Pd4GeSi3 in Pm; DFT-LDA; formation energy per atom: -0.59 eV per atom
SbTe in P63/mmc, NiAs-type starting geometry; DFT (PBEsol); formation energy per atom: 0.06 eV per atom
TaZr2SnSe3S5 in P3m1; r2SCAN meta-GGA (remark: doubtful: it includes the strain energy of another functional's geometry); formation energy per atom: -1.04 eV per atom
Y2O2Se in I4/mmm; DFT-LDA; formation energy per atom: -3.46 eV per atom